Calculated properties

r2SCAN+rVV10 gives PtAcGe3 [I4mm] a bulk elastic modulus of 106 GPa.
r2SCAN+rVV10 gives CaGe3Se4 [R3m] a mean refractive index change per unit pressure of 162.52 10⁻³ per GPa, a highest photoelastic stress coefficient of 399.46 per TPa, a maximum M_2 (longitudinal acoustic mode) of 2463.53 10⁻¹⁵ s³/kg and a maximum Brillouin figure of merit n⁷p²/(ρv) of 104741 10⁻⁹ m² s/kg.
AMSET (on r2SCAN's bands) predicts that Bi6Ca4O13 [Amm2] has an electron mobility in the photodiode of 26.1 cm²/(V s) and a hole mobility in the photodiode of 5.3 cm²/(V s).
DFT (PBEsol) gives FeV3(310) [Pm-3n] (NM calculation) an E_surf of 3.38 J/m².
r2SCAN, with independent particles gives TlPdTm4 [F-43m] a film extinction coefficient at 365 nm of 2.29 and a n (film, λ = 365 nm) of 1.80.
r2SCAN+rVV10 predicts that 1T-SiTe2 [P-3m1] has an average volume per atom of 27.9 Å^3/atom.
r2SCAN+rVV10 gives BaLaBi [I4/mmm] a density ρ of 6.79 g/cm^3, a signed distance to the hull of all other phases (positive above) of 25 meV atom⁻¹, a crystal binding energy relative to isolated atoms of 3.95 eV/atom and a density of states at the Fermi energy of 0.87 per eV per atom.
r2SCAN meta-GGA gives CaGdPt4 [F-43m] (remark: the magnetic order is undecided) a maximum local moment m_max of 7.08 μ_B, a magnetization of 0.75 T, a magnitude of the spin polarisation P at the Fermi energy of 17 % and an E(lowest non-FM order) − E(FM) of -1 meV per magnetic atom.
r2SCAN+rVV10 predicts that Na2SiS3 [Cmc21] has a calculated bandgap energy of 3.46 eV.
r2SCAN+U gives V3Mg2O8 [C2/m] an average volume per atom of 10.5 Å^3/atom.
r2SCAN meta-GGA gives MnLa3LiO7(001) [P21/m] an E_surf of 0.98 J/m².
PBEsol, for the best-conducting or the mean polarisation gives BaOsSi [P4/nmm] (wavelength: 633, thickness: 10) (remark: above a zero of ε1 at 0.43 eV that is too damped to count) a first plasmon energy E_p (best-conducting or mean polarisation) of 12.12 eV.